r2SCAN+rVV10 gives the reaction Si-H + H2 → Si-H + H2 of one molecule with one Si-H bond in hydrogenated amorphous silicon carbonitride (a-SiCN:H, 39 at.% H, Si36N22C28H54 cell) (at one 1.49 Å bond picked for a low transition state, with the attacked Si bonded to 1 H, 2 N and 1 C, and the leaving H to 1 Si, with the molecule beside it, before it reacts) (remark: the glass is a bond-switching model) a Bader atomic charge Q of the attacked silicon centre of 2.89 e, a net Bader charge on the departing H of -0.69 e, a Bader charge of the molecule's attacking hydrogen of -0.01 e and a net atomic charge of the transferred H from Bader analysis of 0.00 e.
r2SCAN+rVV10 predicts that the reaction Si-O + HF → Si-F + H-O of one molecule with one Si-O bond in BPSG with an atomic ratio B:P:Si = 3:2:14 (modeled as Si28B6P4O75) (for one 1.62 Å bond taken as typical, leaving O linking 2 Si at 143°, attacked Si 4-fold coordinated by O, before uptake of the gas molecule) (remark: the glass is a bond-switching model) has a Bader atomic charge Q of the attacked silicon centre of 3.27 e and a net Bader charge on the departing O of -1.63 e.
r2SCAN+rVV10 predicts that the reaction Si-C + H2 → Si-H + H-C of one molecule with one Si-C bond in amorphous Si28B24N54C8H10 cell representing SiBCN with 8 at.% H (for a single bond of 1.9 Å chosen as representative, the attacked Si having 2 N and 2 C nearest neighbours and the leaving C having 2 B and 2 Si at 95°, 115° and 130° to the bond, before the molecule is introduced) (remark: the glass is a bond-switching model) has a Bader atomic charge Q of the attacked silicon centre of 2.88 e and a net Bader charge on the departing C of -2.61 e.
r2SCAN+rVV10 gives the reaction Si-O + H2O → Si-OH + H-O of one molecule with one Si-O bond in amorphous SiO2 of ordinary density, built by bond switching (at one 1.62 Å bond picked for a low transition state, with the attacked Si bonded to 4 O, and the leaving O to 2 Si at an angle of 122° to the bond, before the molecule comes) (remark: the glass is a bond-switching model) a Bader atomic charge Q of the attacked silicon centre of 3.26 e and a net Bader charge on the departing O of -1.61 e.
r2SCAN+rVV10 gives the reaction Si-O + HF → Si-F + H-O of one molecule with one Si-O bond in a-SiO2 (1 OH per 6 Si, Si36O75H6 supercell) (single site picked for low TS energy, d(Si–O) = 1.61 Å, attacked Si coordination 4 O, leaving O coordination 2 Si, ∠Si–O–Si = 130°, results for the product) (remark: the glass is a bond-switching model; the attacked bond doesn't fully break) a Bader atomic charge Q of the attacked silicon centre of 3.28 e, a net Bader charge on the departing O of -1.51 e, a partial charge (Bader) on the molecule's F of -0.85 e and a net atomic charge of the transferred H from Bader analysis of 0.68 e.
r2SCAN+rVV10 predicts that the reaction Si-H + H2 → Si-H + H2 of one molecule with one Si-H bond in hydrogenated amorphous silicon carbide (SiC:H) with 42% H (modelled as Si40C44H60) (at one 1.49 Å bond picked for a low transition state, with the attacked Si bonded to 1 H and 3 C, and the leaving H to 1 Si, before the molecule comes) (remark: the glass is a bond-switching model) has a Bader atomic charge Q of the attacked silicon centre of 2.71 e and a net Bader charge on the departing H of -0.67 e.
r2SCAN+rVV10 predicts that the reaction Si-O + HBr → Si-Br + H-O of one molecule with one Si-O bond in low-k organosilicate glass (SiCOH) with a 1:1 CH3:Si ratio (Si22C22O33H66 supercell) (in the activated complex formed at one typical bond 1.63 Å long, with 3 O and 1 C around the attacked silicon and 2 Si around the outgoing oxygen at 148° to the bond) (remark: the glass is a bond-switching model) has a Bader atomic charge Q of the attacked silicon centre of 2.97 e, a net Bader charge on the departing O of -1.47 e, a partial charge (Bader) on the molecule's Br of -0.67 e and a net atomic charge of the transferred H from Bader analysis of 0.64 e.
r2SCAN+rVV10 gives the reaction Si-CH3 + H2S → Si-SH + CH4 of one molecule with one Si-CH3 bond in OSG (SiCOH) with two methyl groups per three Si atoms (modeled as Si27C18O45H54) (reactant complex at a single typical site: bond length 1.83 Å, Si under attack with 3 O and 1 C neighbors, departing C with 3 H and 1 Si neighbors at 109°, 110° and 113° to the bond) (remark: the glass is a bond-switching model) a Bader atomic charge Q of the attacked silicon centre of 3.15 e, a net Bader charge on the departing C of -0.74 e, a partial charge (Bader) on the molecule's S of 0.02 e and a net atomic charge of the transferred H from Bader analysis of 0.00 e.